First-principles data

L21 NbCo2Al / DFT-HSE06 / net spin moment: 0.51 μB/atom; vs experimental value: saturation moment per atom = 0.338 μB (at 4.2 or 5 K)